| Compound | Case | Functional | Remark | Result |
|---|---|---|---|---|
| Au (110)/SnSe2 monolayer | - | r2SCAN+rVV10 | - | unrelaxed W_sep 0.989 J m⁻²; interface distance d 2.278 angstrom; contact work function 5.052 eV; ΔE_vac on adding the sheet 0.011 eV |
| hexagonal Ta5N6 (10-10)/orthorhombic antiperovskite Sr3SiO (010) stack | - | r2SCAN+rVV10 | this method failed a lab check: work of separation | work of separation 2.57 J m⁻² |
| Au (111)/corundum-type Ga2O3 (01−12) stack | - | r2SCAN+rVV10 | this method failed a lab check: a work of adhesion's change between two substrates | work of separation 1.11 J m⁻²; work of adhesion Wad (at most 2γ_metal) 1.11 J m⁻²; wetting angle θ 95 degrees |
| tetragonal Na2HgO2 (001)/tetragonal Cu2CdSiTe4 (110) heterointerface | - | r2SCAN+rVV10 with HSE06 band edges | - | VBO (Na2HgO2 relative to Cu2CdSiTe4) -0.66 eV; CBO (Na2HgO2 relative to Cu2CdSiTe4) 0.99 eV |
| Ta (110)/BaO (001) stack | - | r2SCAN+rVV10 | this method failed a lab check: a work of adhesion's change between two substrates | work of separation 1.52 J m⁻²; work of adhesion Wad (at most 2γ_metal) 1.52 J m⁻²; wetting angle θ 118 degrees |
| trigonal SrMg2As2 (0001)/cubic ZnS (110) heterointerface | - | r2SCAN+rVV10 with HSE06 band edges | - | VBO (SrMg2As2 relative to ZnS) 1.26 eV; CBO (SrMg2As2 relative to ZnS) -0.28 eV |
| Er5Ga3/H-terminated diamond (110) | - | DFT (r2SCAN) | - | interface energy 0.32 J m⁻² |
| Fd-3m Ti2C(110) on P21/m TiS3(001) | - | r2SCAN+rVV10 | this method failed a lab check: work of separation | work of separation 5.00 J m⁻² |
| P63/mmc Ti(0001) on Pmn21 Ag3PSe4(010) | - | r2SCAN+rVV10 | - | closest atomic contact across the interface 2.34 angstrom; interface dipole barrier -0.77 eV |
| cubic Pd13Te3 (100)/antiperovskite Ti3AlN (100) stack | - | r2SCAN+rVV10 | - | work of separation 4.15 J m⁻²; closest atomic contact across the interface 2.44 angstrom; contact potential difference V_CPD 0.56 eV |
| monoclinic ScNbO4 (110)/cubic InAs (110) stack | - | r2SCAN+rVV10 | - | work of separation 0.48 J m⁻²; closest atomic contact across the interface 2.11 angstrom; interface dipole barrier -0.52 eV |
| AlxGa1−xP (x = 0.0625)/InxGa1−xP (x = 0.125) grown on AlAs0.375P0.625(001) | - | HSE06 + spin-orbit coupling | - | CBO (In0.125Ga0.875P relative to Al0.0625Ga0.9375P) 0.130 eV; VBO (Al0.0625Ga0.9375P relative to In0.125Ga0.875P) -0.003 eV; calculated band gap Eg of Al0.0625Ga0.9375P 1.945 eV; calculated band gap Eg of In0.125Ga0.875P 2.073 eV |
| GaAs1−xSbx (x = 0.9375)/AlxGa1−xSb (x = 0.3125) grown on GaSb(110) | - | HSE06 + spin-orbit coupling | - | CBO (Al0.3125Ga0.6875Sb relative to GaAs0.0625Sb0.9375) 0.389 eV; VBO (GaAs0.0625Sb0.9375 relative to Al0.3125Ga0.6875Sb) 0.112 eV; calculated band gap Eg of GaAs0.0625Sb0.9375 0.481 eV; calculated band gap Eg of Al0.3125Ga0.6875Sb 0.983 eV |
| YGa/ZnO (000-1) | - | DFT (r2SCAN) | - | interface energy -4.99 J m⁻² |
| Ga in place of Ge or Si at the interface of Si0.5Ge0.5 on Si(001) | 1.69×10¹⁴ per cm² | hybrid DFT (HSE06) | the alloy is an ordered stand-in | energy change on moving the impurity from bulk silicon to the interface -0.31 eV; bulk-to-interface segregation energy ΔE_seg (Si0.5Ge0.5 bulk reference) 0.06 eV; transfer energy from bulk Si to bulk Si0.5Ge0.5 -0.38 eV |
| NiSi/β-Ga2O3 (001) | - | r2SCAN with HSE06 band edges | this method failed its lab check | φBn 0.51 eV; φBp 3.67 eV |